Al₂In₂P₃Sb in Pmm2 was studied in PBEsol, where its formation energy equals -0.3 eV/atom.